Calculated properties

compound; system; functional; remark; result
bare CoSi2(111), ending in a Si-Co-Si trilayer; "C atom (bonded to O and Co; one of 7 alike) of intact adsorbed Co2(CO)8, coverage 0.91 per nm²"; r²SCAN ΔSCF on r²SCAN+rVV10 geometries; "its lab check passed, but had no case like this; at best metastable, as a reacted form is lower"; binding energy of the C 1s photoemission line (zero at the Fermi level, calibrated using one measured line) 286.71 eV
amorphous oxide with a metal composition of In:Ga:Zn = 1:3:6; hydroxyl's O at interstitial H (charge +1); r²SCAN ΔSCF; "a learned potential made the glass; without the cell's charged background, about 0.2 eV higher per unit of positive charge; some sites aren't minima in HSE06; some sites include a lasting rearrangement of the glass"; "O 1s core-level shift (CLS) averaged over 31 sites and referenced to the mean O binding energy in the defect-free film 1.44 eV; O 1s core-level binding energy shift relative to the O average in the defect-free film (minimum over 31 sites) 0.47 eV; shift in O 1s core-electron binding energy (ΔCEBE) from the O average of the film without defects, maximum of 31 sites 2.57 eV; O 1s core-level binding energy shift relative to the O average in the defect-free film, averaged over the 7 sites bonded to 1 Ga and 1 Zn 1.51 eV; O 1s core-level binding energy shift relative to the O average in the defect-free film, averaged over the 3 sites bonded to 1 Ga and 2 Zn 1.74 eV; O 1s core-level binding energy shift relative to the O average in the defect-free film, averaged over the 3 sites bonded to 1 In and 1 Zn 0.99 eV"
SiH2I2 adsorbed on Ni-terminated δ-Ni2Si(100) (axes b < a < c) precovered with 2.9 CH2CHCH2 per nm²; 1.05 nm² cell; r²SCAN+rVV10//rev-vdW-DF2; "the same calculation in rev-vdW-DF2 missed its lab check on clean surfaces; the layer rearranges into a higher form than its reference, and a lower one may exist; it may split as it lands"; ΔE_ads (negative for stable adsorption) -1.64 eV
metathesis reaction ZrCl4 + Ga(CH3)3 → Zr(CH3)Cl3 + Ga(CH3)2Cl in the gas phase; -; collision-limit rate theory on ωB97M-V//ωB97X-D3(BJ); "not checked against measurements; no saddle was found, and the real rate may be far lower"; "log₁₀ of an upper limit to the reaction efficiency per collision at 100 °C in the high-pressure limit -3.6; log₁₀ of an upper limit to the reaction efficiency per collision at 200 °C in the high-pressure limit -2.6; log₁₀ of an upper limit to the reaction efficiency per collision at 300 °C in the high-pressure limit -1.9; log₁₀ of an upper limit to the reaction efficiency per collision at 400 °C in the high-pressure limit -1.4"
the reaction Ir(acac)3* → Ir(CH3C(O)CC(CH3)O)(acac)2* + H* on Ir(111) precovered with 15.5 Zn per nm²; 1.61 nm² cell, acac: acetylacetonate; harmonic transition-state theory on optB88-vdW//rev-vdW-DF2; "the same calculation in rev-vdW-DF2 missed its lab check on clean surfaces' barriers; the barrier may be too high, as the path starts above the reactants' lowest state; may be too fast, as any rise to the separated fragments isn't counted"; "log10 k_fwd (s⁻¹) at 200 °C -12.8; log10 k_fwd (s⁻¹) at 300 °C -8.7; log10 k_fwd (s⁻¹) at 400 °C -5.8; log10 of the reaction probability per gas-surface collision at 300 °C -21.3"
h-BN monolayer (free-standing) with a four-atom hole from one N and its three neighbours, 6 rim atoms each holding one H, plus one Br atom; -; r²SCAN+rVV10; "not checked against measurements; roughly relaxed, and needn't be a minimum or a saddle"; energy relative to the free atom held at the neck of the widest channel 1.33 eV
gaseous TiF4(NH3); name: amminetetrafluorotitanium; CCSD(T)//ωB97X-D3(BJ); "not checked against measurements; a large triples correction"; first VDE of the corresponding monoanion 2.04 eV
(10-14) MnCl2; reaction Mn(acnac)* + Cl* → Mn vacancy + MnCl(acnac)(g) (acnac = 4-iminopent-2-en-2-olate) at a top Mn atom (originally bonded to 5 Cl), periodic surface cell, 1.58 nm² in area; r²SCAN+rVV10; not checked against measurements; etch product desorption energy 2.46 eV